Relaxed structures from a DFT study of interstitial Ga near the interface of amorphous Al2O3 on amorphous InGaZn4O7

They can include metastable forms and reference structures, such as a clean host or a free molecule. Learned potentials proposed many of the starting structures, and made any amorphous part.

A periodic cell (Al52Ga12In11O155Zn44, charge +1), relaxed in r2SCAN:
274
Lattice="11 0 0 0 11 0 0 0 25.5228" pbc="T T T"
O 2.174 0.332 0.001
Al 3.619 1.359 0.08
Zn 3.538 4.404 0.099
O 5.487 3.923 0.22
O 8.559 7.773 0.173
Zn 0.565 1.353 0.26
Al 10.675 4.6 0.366
Zn 2.215 6.985 0.377
Zn 5.072 8.623 0.387
Zn 10.502 7.913 0.481
Ga 6.628 0.493 0.551
O 6.972 9.721 0.587
In 7.551 5.817 0.69
O 3.188 8.842 0.781
O 5.995 7.201 1.434
Zn 8.619 2.287 1.479
O 2.968 5.63 1.453
O 3.954 1.869 1.732
O 10.431 1.562 1.87
O 6.859 1.368 2.143
O 7.761 3.969 2.081
O 0.855 7.615 2.09
In 7.737 8.452 2.135
O 10.849 4.49 2.153
In 5.694 3.203 2.309
Zn 4.453 6.523 2.401
Zn 1.345 5.716 2.609
O 8.663 6.588 2.552
Zn 2.359 8.904 2.643
Zn 10.734 10.892 2.83
O 9.539 9.363 2.956
O 1.679 10.682 3.039
Ga 3.049 0.953 3.084
Zn 0.341 2.79 3.188
O 4.857 4.885 3.344
In 8.944 4.822 3.65
Zn 10.49 7.699 3.557
O 3.789 7.918 3.627
O 6.949 9.588 3.661
O 2.163 2.439 3.825
O 4.409 10.98 3.836
Zn 6.311 0.624 3.874
O 5.482 2.515 4.406
O 1.952 5.47 4.461
Zn 5.257 8.966 4.454
Ga 8.648 10.017 4.609
O 10.203 3.37 4.72
In 3.423 3.848 4.701
O 10.288 0.159 4.808
Zn 5.735 5.763 4.848
O 0.931 8.374 4.857
O 9.96 6.306 5.031
Zn 2.612 7.304 5.09
O 7.565 5.025 5.282
Zn 1.014 10.314 5.276
O 7.675 0.441 5.361
O 6.358 7.396 5.572
Zn 4.322 0.548 5.709
In 0.381 4.826 5.761
O 8.931 8.638 5.797
Zn 9.447 1.58 5.912
Ga 8.131 6.868 5.917
O 4.658 4.67 6.114
O 2.47 0.256 6.181
In 6.467 3.252 6.186
O 5.066 9.768 6.222
In 10.757 7.944 6.617
O 1.86 3.588 6.656
O 3.285 7.728 6.839
Zn 6.662 10.797 6.918
Zn 1.548 1.661 7.014
O 5.431 1.466 7.052
O 8.224 2.481 7.134
Zn 5.379 8.156 7.252
O 0.6 6.164 7.434
O 0.797 9.521 7.424
Zn 2.873 9.609 7.396
O 10.737 1.492 7.585
O 8.769 6.893 7.732
Zn 4.704 5.118 7.996
O 6.269 4.034 8.222
Zn 2.376 6.794 8.226
O 6.782 9.606 8.427
Zn 9.729 2.873 8.525
Ga 2.003 3.838 8.518
O 5.62 6.759 8.54
Zn 4.261 1.183 8.572
Zn 0.079 10.849 8.624
Zn 7.014 2.331 8.77
Zn 7.32 5.623 8.849
O 2.598 2.126 8.893
Zn 10.266 5.721 8.938
O 3.88 10.3 8.928
O 3.137 5.125 9.14
In 8.375 8.504 9.16
O 8.816 4.472 9.327
O 0.421 4.004 9.407
O 9.553 10.138 9.683
O 5.714 1.383 9.931
O 2.385 7.734 9.85
O 8.587 2.036 10.049
Zn 5.723 10.225 10.066
O 10.449 7.154 10.233
O 1.195 10.968 10.242
O 7.547 7.07 10.424
Zn 5.541 7.286 10.393
In 2.873 9.609 10.689
Ga 8.59 0.371 10.807
In 2.169 1.696 10.967
Ga 1.093 7.265 11.036
Ga 8.444 3.675 11.077
Zn 3.485 5.11 11.207
O 6.623 3.903 11.329
O 4.792 8.846 11.257
O 7.214 10.341 11.329
Ga 5.434 2.473 11.369
Zn 0.434 4.394 11.358
Zn 10.819 9.989 11.391
O 3.734 3.188 11.552
Zn 9.005 6.938 11.719
O 3.485 0.311 11.834
O 9.629 4.934 11.815
O 4.952 6.138 11.934
O 1.716 5.772 12.031
O 1.208 8.806 12.037
O 9.801 0.415 12.181
O 0.757 2.663 12.162
Zn 6.489 5.307 12.738
O 9.416 8.624 12.652
O 8.467 2.628 12.837
Zn 4.755 7.833 12.975
Zn 7.768 9.566 12.999
O 5.651 1.62 13.112
Ga 10.2 1.983 13.114
Al 4.144 0.525 13.423
O 8.015 6.211 13.597
Zn 0.036 8.563 13.672
Zn 9.683 5.269 13.757
O 3.024 7.524 13.861
Zn 4.318 3.271 13.984
Al 2.01 6.069 13.984
Ga 7.124 2.435 14.062
Zn 1.607 2.663 14.113
O 6.349 8.282 14.133
O 2.741 4.433 14.203
O 0.225 6.64 14.208
O 3.233 1.652 14.33
O 6.198 4.077 14.307
O 4.254 9.97 14.339
O 0.218 1.237 14.408
O 10.494 3.694 14.362
O 7.233 10.606 14.58
O 1.257 9.597 14.834
Al 2.882 8.904 14.929
Al 7.607 7.281 14.958
Al 5.822 9.729 15.245
Al 0.383 10.974 15.53
O 7.802 1.883 15.709
O 9.1 7.766 15.822
Al 8.156 0.18 15.927
O 9.726 10.392 15.942
Al 5.906 4.758 16.029
O 4.385 5.715 15.987
O 1.837 6.016 15.968
Al 0.176 6.682 16.035
O 4.604 3.257 16.126
Al 10.738 3.724 16.07
Al 2.979 4.456 16.099
O 1.494 3.258 16.204
O 6.909 6.338 16.268
O 5.365 0.144 16.537
O 10.105 5.366 16.585
O 3.212 8.4 16.585
O 6.456 8.916 16.716
Al 9.747 8.931 16.943
O 0.914 0.516 17.041
Al 4.838 1.77 17.034
O 7.39 4.108 16.98
O 0.342 8.165 17.066
O 9.846 2.783 17.218
Al 1.656 1.981 17.441
Al 3.522 6.517 17.372
Al 7.93 2.473 17.482
Al 8.498 5.383 17.483
O 7.781 0.129 17.71
Al 6.454 7.48 17.821
Al 1.931 8.634 17.808
O 3.301 1.512 17.89
O 3.096 4.74 17.891
Al 6.116 10.269 17.973
O 6.141 2.304 18.188
O 5.018 6.624 18.43
O 7.796 6.59 18.596
O 2.409 7.18 18.62
O 9.427 9.378 18.641
O 1.132 2.947 18.826
O 2.21 10.021 18.821
Al 10.312 3.084 18.991
O 9.189 4.541 19.085
O 6.05 8.852 19.099
Al 8.971 0.099 19.221
Al 3.306 0.343 19.225
O 8.824 1.926 19.156
O 5.058 0.108 19.31
Al 2.488 4.198 19.419
Al 5.612 3.117 19.648
O 6.384 4.69 19.985
Al 9.989 8.466 20.045
O 3.852 3.104 20.07
O 1.122 5.243 20.076
Al 8.195 5.625 20.147
Al 5.165 5.962 20.065
O 10.651 0.203 20.186
O 0.719 8.398 20.166
Al 2.025 6.942 20.333
Al 1.17 10.125 20.376
O 9.391 6.935 20.485
O 7.732 10.901 20.535
O 3.552 5.592 20.629
Al 5.047 8.658 20.565
O 2.405 0.427 20.774
Al 6.044 0.358 20.837
Ga 8.333 2.811 20.943
O 10.639 2.889 20.885
O 3.307 8.351 20.978
O 5.81 2.081 21.085
O 5.846 7.167 21.187
Al 0.59 4.295 21.44
O 9.429 9.174 21.587
Al 10.859 1.258 21.708
O 5.303 9.994 21.67
Al 4.159 2.675 21.844
O 2.223 3.729 22.072
O 8.292 5.59 22.058
O 1.827 6.635 22.137
Al 9.003 7.32 22.188
Al 8.349 10.469 22.211
O 0.806 10.224 22.33
O 9.25 1.125 22.498
Al 3.281 5.341 22.523
Al 2.356 0.333 22.588
O 3.956 1.158 22.752
O 4.709 4.096 22.814
Al 2.979 8.063 22.753
O 10.745 4.792 22.926
O 6.84 0.353 22.998
O 1.103 1.637 22.986
O 7.609 7.964 23.019
Al 5.967 7.218 23.092
O 4.205 6.827 23.166
O 10.427 7.524 23.253
Al 8.9 4.604 23.367
Al 10.589 9.333 23.411
Al 5.063 10.586 23.396
O 3.203 9.866 23.462
Al 7.93 1.63 23.64
O 7.517 3.354 23.553
Al 0.798 6.369 23.651
Al 1.657 3.27 23.822
O 8.94 9.966 23.878
Al 5.994 4.223 24.053
O 2.256 5.096 24.093
O 5.716 8.886 24.093
O 6.519 5.885 24.227
O 1.922 7.883 24.213
Al 7.684 8.9 24.573
O 3.045 2.752 24.784
Al 2.105 9.583 25.028
O 5.048 0.439 25.085
O 0.399 3.176 25.138
O 9.073 4.77 25.139
O 0.283 9.552 25.095
O 8.074 1.397 25.343
O 0.327 6.165 25.417

A periodic cell (Al52Ga12In11O155Zn44, charge +3), relaxed in r2SCAN:
274
Lattice="11 0 0 0 11 0 0 0 25.5228" pbc="T T T"
O 2.195 0.319 0.032
Al 3.64 1.343 0.069
O 5.581 3.994 0.149
Zn 3.596 4.372 0.072
O 8.557 7.724 0.106
Zn 0.551 1.319 0.207
Al 10.671 4.578 0.394
Zn 5.094 8.614 0.377
Ga 6.661 0.497 0.493
Zn 2.225 6.959 0.468
Zn 10.501 7.902 0.492
O 7.012 9.724 0.551
In 7.528 5.777 0.658
O 3.229 8.827 0.836
Zn 8.63 2.283 1.428
O 6.008 7.176 1.39
O 2.99 5.553 1.464
O 3.978 1.897 1.703
O 10.428 1.544 1.833
O 6.875 1.356 2.098
O 7.774 3.952 2.075
O 0.897 7.592 2.089
In 7.755 8.432 2.098
O 10.839 4.476 2.178
In 5.728 3.194 2.291
Zn 4.468 6.508 2.38
O 8.676 6.571 2.502
Zn 1.359 5.67 2.62
Zn 2.391 8.899 2.689
Zn 10.737 10.883 2.798
O 9.562 9.337 2.932
O 1.69 10.683 3.045
Ga 3.064 0.961 3.057
Zn 0.334 2.759 3.18
O 4.906 4.878 3.321
Zn 10.524 7.692 3.543
In 8.959 4.823 3.632
O 3.83 7.891 3.633
O 6.973 9.567 3.634
Zn 6.333 0.599 3.828
O 2.173 2.438 3.805
O 4.423 10.979 3.803
O 5.477 2.5 4.398
Zn 5.282 8.966 4.449
O 1.976 5.461 4.467
Ga 8.665 10.006 4.589
O 10.212 3.361 4.722
In 3.457 3.845 4.654
O 10.3 0.155 4.783
Zn 5.756 5.784 4.826
O 0.976 8.384 4.835
O 9.982 6.318 5.016
Zn 2.647 7.285 5.09
Zn 1.056 10.337 5.213
O 7.682 0.433 5.332
O 7.584 5.041 5.268
O 6.372 7.407 5.582
Zn 4.35 0.585 5.672
In 0.389 4.827 5.747
O 8.949 8.643 5.801
Zn 9.441 1.584 5.879
Ga 8.147 6.873 5.915
O 4.665 4.686 6.084
O 2.49 0.289 6.162
In 6.472 3.273 6.163
O 5.062 9.789 6.208
In 10.793 7.966 6.581
O 1.851 3.588 6.668
O 3.304 7.739 6.837
Zn 1.508 1.673 6.944
Zn 6.668 10.811 6.894
O 5.444 1.486 7.062
O 8.217 2.486 7.109
Zn 5.387 8.172 7.24
O 0.6 6.173 7.433
O 0.823 9.526 7.427
Zn 2.901 9.637 7.354
O 10.73 1.498 7.583
O 8.752 6.892 7.74
Zn 4.712 5.159 7.951
O 6.267 4.059 8.207
Zn 2.365 6.834 8.214
O 6.785 9.638 8.426
Zn 4.234 1.214 8.547
Zn 9.694 2.884 8.491
Ga 1.989 3.855 8.511
O 5.613 6.788 8.556
Zn 0.051 10.839 8.604
Zn 6.977 2.331 8.737
Zn 7.312 5.644 8.845
Zn 10.258 5.74 8.908
O 3.883 10.335 8.911
O 2.616 2.18 8.974
O 3.138 5.15 9.111
In 8.377 8.521 9.135
O 8.82 4.498 9.331
O 0.428 3.998 9.442
O 9.551 10.142 9.716
O 2.388 7.775 9.846
O 5.665 1.431 9.947
O 8.564 2.053 10.006
Zn 5.749 10.286 10.046
O 10.43 7.165 10.231
O 1.156 10.966 10.241
O 7.538 7.12 10.449
Zn 5.54 7.379 10.383
In 2.861 9.672 10.647
Ga 8.619 0.422 10.825
In 2.032 1.736 10.951
Ga 1.067 7.343 11
Ga 8.429 3.681 11.052
Zn 3.519 5.189 11.079
O 6.604 3.963 11.303
O 4.774 8.94 11.254
Ga 5.416 2.533 11.361
Zn 0.407 4.415 11.354
Zn 10.808 9.97 11.428
O 7.214 10.429 11.351
O 3.756 3.309 11.738
Zn 9.018 6.969 11.718
O 3.364 0.408 11.849
O 9.62 4.922 11.851
O 4.913 6.219 11.939
O 1.712 5.822 11.963
O 1.234 8.81 12.11
O 9.873 0.48 12.172
O 0.778 2.731 12.301
Zn 6.531 5.433 12.641
O 8.371 2.541 12.73
O 9.498 8.659 12.665
Zn 4.725 7.932 12.956
Zn 7.826 9.584 12.953
O 5.538 1.701 13.157
Ga 10.139 2.021 13.187
Al 4.13 0.51 13.369
O 8.042 6.298 13.547
Zn 4.311 3.604 13.748
Zn 9.653 5.285 13.792
Al 1.999 6.117 13.754
Zn 0.057 8.59 13.779
Ga 7.078 2.544 14.011
O 3.024 7.535 13.955
O 6.38 8.354 14.041
Zn 1.636 2.63 14.158
O 6.213 4.221 14.235
O 2.625 4.513 14.232
O 0.321 6.591 14.327
O 4.272 9.935 14.264
O 10.104 3.593 14.44
O 0.197 1.282 14.509
O 7.328 10.646 14.537
O 3.201 1.388 14.581
Al 7.581 7.331 14.915
Al 2.873 8.962 14.967
O 1.253 9.681 15.002
Al 5.901 9.763 15.148
Al 0.403 0.093 15.708
O 7.721 1.967 15.653
O 4.531 3.253 15.833
O 9.037 7.843 15.782
Al 8.185 0.282 15.888
Al 4.231 1.53 16.031
Al 5.888 4.821 15.986
O 1.281 3.366 16.086
Al 10.492 3.59 16.119
Al 2.9 4.524 16.111
O 4.305 5.659 16.104
O 6.692 6.47 16.142
Al 0.266 6.588 16.149
O 9.754 10.488 16.095
O 5.314 0.166 16.345
O 1.924 6.068 16.362
O 10.103 5.318 16.597
O 3.164 8.504 16.665
O 6.51 9.018 16.674
O 7.396 4.224 16.905
Al 9.672 8.928 16.972
O 0.256 8.11 17.129
O 0.903 0.864 17.206
Al 3.505 6.733 17.277
Al 7.688 2.522 17.424
O 9.643 2.722 17.399
O 3.314 1.458 17.523
Al 1.848 2.468 17.477
Al 8.589 5.34 17.575
O 7.661 0.357 17.652
Al 6.408 7.495 17.722
O 2.863 4.038 17.902
Al 1.806 8.613 17.88
Al 5.986 10.347 17.882
O 6 2.746 18.314
O 5.006 6.525 18.371
O 7.816 6.657 18.474
O 2.48 7.202 18.688
O 9.38 9.504 18.653
Ga 4.494 1.867 18.843
O 5.782 8.882 18.94
O 1.699 10.037 18.897
Al 0.933 0.675 19.029
Al 8.689 0.221 19.15
O 1.105 2.571 19.071
O 9.215 4.654 19.163
O 5.316 0.298 19.296
O 8.2 2.253 19.343
Al 9.946 2.916 19.256
O 10.257 0.9 19.631
Al 2.481 4.041 19.625
Al 6.754 3.106 19.896
O 1.064 5.135 20.028
Al 5.184 5.902 20.015
Al 8.214 5.787 20.136
Al 9.957 8.657 20.104
O 3.632 2.765 20.176
O 6.605 4.83 20.169
O 0.626 8.124 20.184
Al 1.862 6.743 20.284
O 3.551 5.425 20.545
Al 4.951 8.71 20.49
O 9.028 7.314 20.569
O 7.737 10.761 20.555
Al 1.608 9.559 20.666
O 1.398 0.433 20.888
Al 6.122 0.356 20.961
O 10.485 3.024 21.021
O 3.152 8.598 20.958
O 5.943 2.147 21.133
O 5.723 7.212 21.092
Al 0.516 4.337 21.495
Al 10.852 1.386 21.648
O 9.915 9.669 21.558
O 5.28 9.966 21.646
Al 4.287 2.609 21.826
O 8.525 5.467 21.994
O 2.119 3.735 22.065
O 1.832 6.591 22.104
Al 8.481 10.525 22.203
Al 8.989 7.147 22.307
O 3.868 1.049 22.523
O 9.271 1.163 22.475
Al 3.277 5.343 22.527
O 1.284 9.609 22.495
Al 2.254 0.284 22.663
O 4.705 4.087 22.76
Al 2.854 8.154 22.797
O 6.843 0.351 22.91
O 7.625 8.01 22.892
O 10.806 4.8 23.042
Al 5.931 7.28 23.006
O 1.005 1.521 23.129
O 4.159 6.904 23.05
O 10.446 7.493 23.21
O 7.545 3.368 23.355
Al 8.987 4.504 23.375
Al 10.659 9.283 23.381
Al 5.071 10.508 23.4
Al 7.928 1.657 23.539
O 3.334 9.853 23.625
Al 0.838 6.337 23.71
Al 1.67 3.26 23.837
O 8.979 9.914 23.84
Al 6.043 4.255 23.954
O 2.308 5.08 24.101
O 6.55 5.92 24.064
O 5.78 8.861 24.083
O 1.945 7.799 24.302
Al 7.701 8.88 24.529
O 3.127 2.712 24.687
O 5.084 0.478 25.013
O 9.058 4.675 25.146
O 0.307 9.533 25.09
Al 2.141 9.554 25.095
O 0.469 3.187 25.189
O 8.05 1.453 25.253
O 0.304 6.144 25.442

A periodic cell (Al52Ga12In11O155Zn44, charge +3), relaxed in r2SCAN:
274
Lattice="11 0 0 0 11 0 0 0 25.5228" pbc="T T T"
Al 3.635 1.349 0.05
Zn 3.583 4.362 0.066
O 8.586 7.733 0.145
O 5.556 3.965 0.165
Zn 0.578 1.329 0.285
Al 10.719 4.56 0.342
Zn 2.238 6.991 0.434
Zn 10.535 7.91 0.444
Zn 5.112 8.6 0.416
Ga 6.639 0.489 0.529
O 7.016 9.722 0.583
In 7.594 5.798 0.7
O 3.227 8.844 0.787
Zn 8.616 2.299 1.432
O 3 5.581 1.439
O 6.037 7.172 1.431
O 3.95 1.914 1.688
O 10.417 1.558 1.848
O 6.863 1.37 2.121
O 7.772 3.976 2.084
O 10.883 4.458 2.126
O 0.893 7.61 2.068
In 7.767 8.444 2.133
In 5.715 3.207 2.299
Zn 4.467 6.513 2.388
O 8.719 6.589 2.543
Zn 1.366 5.686 2.596
Zn 2.379 8.92 2.654
Zn 10.736 10.899 2.837
O 9.555 9.358 2.963
O 1.687 10.703 3.004
Ga 3.06 0.973 3.056
Zn 0.341 2.783 3.185
O 4.888 4.883 3.332
Zn 10.517 7.689 3.531
O 3.812 7.913 3.615
In 8.954 4.827 3.659
O 6.962 9.579 3.655
O 2.171 2.445 3.813
O 4.416 10.995 3.808
Zn 6.328 0.616 3.855
O 5.474 2.511 4.405
O 1.964 5.474 4.456
Zn 5.265 8.976 4.453
Ga 8.655 10.011 4.615
O 10.213 3.381 4.715
In 3.442 3.855 4.669
O 10.294 0.167 4.809
Zn 5.742 5.787 4.838
O 0.954 8.391 4.832
O 9.974 6.324 5.041
Zn 2.631 7.308 5.081
O 7.569 5.047 5.279
Zn 1.025 10.329 5.278
O 7.673 0.437 5.357
O 6.356 7.413 5.585
Zn 4.332 0.585 5.683
In 0.391 4.841 5.756
O 8.932 8.649 5.827
Zn 9.428 1.581 5.908
Ga 8.131 6.878 5.932
O 4.653 4.69 6.095
O 2.479 0.293 6.181
In 6.458 3.277 6.178
O 5.042 9.79 6.218
In 10.779 7.957 6.587
O 1.843 3.594 6.678
O 3.28 7.744 6.838
Zn 6.649 10.807 6.91
Zn 1.498 1.678 6.968
O 5.428 1.484 7.074
O 8.205 2.497 7.119
Zn 5.369 8.168 7.244
O 0.59 6.176 7.449
O 0.803 9.539 7.413
Zn 2.891 9.637 7.386
O 10.718 1.497 7.599
O 8.732 6.886 7.754
Zn 4.688 5.15 7.967
O 6.243 4.052 8.221
Zn 2.358 6.837 8.229
O 6.762 9.627 8.433
Zn 9.678 2.883 8.507
Ga 1.967 3.854 8.527
Zn 4.213 1.213 8.558
O 5.588 6.784 8.558
Zn 0.05 10.839 8.625
Zn 6.951 2.326 8.752
Zn 7.289 5.641 8.857
Zn 10.233 5.735 8.919
O 3.856 10.339 8.95
O 2.591 2.176 8.986
O 3.117 5.147 9.128
In 8.357 8.518 9.15
O 8.791 4.49 9.343
O 0.398 4 9.441
O 9.544 10.132 9.72
O 2.361 7.792 9.853
O 5.636 1.413 9.965
O 8.538 2.037 10.005
Zn 5.724 10.271 10.056
O 10.411 7.152 10.248
O 1.151 10.966 10.262
Zn 5.514 7.366 10.389
O 7.513 7.111 10.451
In 2.844 9.674 10.705
Ga 8.599 0.407 10.827
In 2.042 1.729 10.985
Ga 1.054 7.323 11.008
Ga 8.398 3.667 11.058
Zn 3.499 5.149 11.102
O 6.571 3.937 11.314
O 4.754 8.927 11.271
O 7.202 10.397 11.344
Ga 5.385 2.507 11.385
Zn 0.38 4.398 11.362
Zn 10.791 9.959 11.437
O 3.715 3.266 11.744
Zn 8.986 6.949 11.727
O 9.591 4.91 11.854
O 4.892 6.198 11.931
O 3.284 0.386 11.993
O 1.699 5.796 11.967
O 1.201 8.789 12.122
O 9.848 0.46 12.175
O 0.767 2.726 12.311
O 8.354 2.521 12.72
Zn 6.479 5.389 12.667
O 9.451 8.635 12.684
Zn 4.705 7.901 12.961
Zn 7.776 9.563 12.968
O 5.505 1.688 13.179
Ga 10.136 2.004 13.175
Al 4.087 0.528 13.503
O 7.993 6.259 13.56
Zn 4.277 3.493 13.833
Zn 9.609 5.251 13.793
Al 1.986 6.072 13.763
Zn 0.021 8.548 13.776
O 3.002 7.5 13.945
Ga 7.065 2.507 14.003
O 6.328 8.327 14.059
Zn 1.644 2.583 14.197
O 6.159 4.166 14.252
O 2.615 4.468 14.259
O 0.295 6.549 14.307
O 4.235 9.923 14.318
O 10.089 3.555 14.422
O 0.222 1.236 14.464
O 7.259 10.618 14.548
O 3.268 1.435 14.771
Al 7.529 7.302 14.92
Al 2.85 8.924 14.956
O 1.227 9.624 15.007
Al 5.849 9.738 15.19
O 7.756 1.902 15.611
Al 0.368 0.045 15.666
O 8.978 7.791 15.806
Al 8.153 0.208 15.902
O 4.517 3.288 15.973
Al 5.842 4.784 16.007
O 9.729 10.417 16.026
O 1.245 3.344 16.11
Al 10.459 3.569 16.098
O 4.269 5.655 16.116
Al 0.229 6.536 16.121
Al 2.872 4.503 16.153
O 6.649 6.445 16.156
Al 4.296 1.583 16.333
O 5.297 0.137 16.44
O 1.891 6.046 16.354
O 10.058 5.288 16.559
O 3.147 8.464 16.648
O 6.503 9 16.683
O 7.399 4.215 16.83
Al 9.635 8.896 16.968
O 0.194 8.034 17.107
O 0.8 0.835 17.17
Al 7.691 2.51 17.323
Al 3.505 6.727 17.28
O 9.612 2.707 17.38
Al 1.765 2.479 17.538
Al 8.525 5.376 17.517
O 7.725 0.254 17.69
O 3.199 1.409 17.72
Al 6.389 7.494 17.72
Al 1.749 8.524 17.796
Al 6.045 10.363 17.933
O 2.754 4.016 17.965
O 6.144 2.476 18.198
O 4.99 6.527 18.388
O 7.757 6.639 18.485
O 2.458 7.175 18.669
O 9.453 9.527 18.652
O 1.575 9.941 18.775
Al 0.856 0.572 18.938
O 5.856 8.859 18.958
O 0.872 2.453 19.06
O 9.198 4.682 19.09
Al 8.748 0.237 19.248
Al 9.96 3.064 19.201
O 5.273 0.202 19.418
Ga 3.752 1.153 19.441
O 8.387 2.119 19.44
Al 6.749 2.932 19.747
Al 2.636 4.124 19.712
O 1.117 5.133 20.011
Al 5.276 5.839 19.994
O 10.453 0.529 20.052
O 6.633 4.693 20.092
Al 8.203 5.755 20.134
Al 10.027 8.638 20.072
O 0.694 8.138 20.241
O 3.708 2.785 20.268
Al 1.882 6.758 20.284
O 9.174 7.212 20.443
O 2.353 0.345 20.532
Al 5.057 8.639 20.503
O 3.64 5.426 20.557
Al 1.788 9.543 20.558
O 7.749 10.709 20.601
O 3.235 8.497 20.936
Al 6.154 0.302 21.04
O 10.391 3.114 21.004
O 5.838 7.135 21.089
O 6.072 2.097 21.154
Al 0.507 4.372 21.47
Al 10.662 1.496 21.655
O 9.71 9.357 21.663
O 5.329 9.874 21.696
Al 4.5 2.613 21.865
O 2.121 3.829 22.031
O 8.478 5.587 22.003
O 1.904 6.588 22.096
Al 9.063 7.309 22.199
O 1.148 9.936 22.258
Al 8.427 10.434 22.279
Al 2.368 0.343 22.456
O 9.21 1.114 22.526
Al 3.313 5.313 22.526
O 4.029 1.065 22.563
O 1.077 1.582 22.794
O 4.766 4.098 22.79
Al 2.994 8.067 22.778
O 7.657 8.06 22.899
O 6.824 0.312 22.963
O 10.796 4.846 23.012
Al 6.021 7.25 23.025
O 4.255 6.84 23.052
O 10.495 7.501 23.224
Al 10.678 9.311 23.339
O 7.564 3.396 23.373
Al 8.958 4.612 23.365
Al 5.081 10.473 23.427
O 3.302 9.837 23.503
Al 7.887 1.67 23.559
Al 0.86 6.348 23.68
Al 1.695 3.265 23.761
O 9.004 9.939 23.926
Al 6.079 4.27 24.009
O 2.334 5.08 24.096
O 6.625 5.922 24.127
O 5.785 8.824 24.12
O 1.984 7.825 24.225
O 3.127 2.702 24.638
Al 7.729 8.883 24.573
O 0.351 9.533 25.028
Al 2.163 9.579 25.02
O 5.056 0.416 25.055
O 0.465 3.139 25.09
O 9.091 4.699 25.145
O 7.992 1.478 25.274
O 0.358 6.141 25.422
O 2.188 0.337 25.497
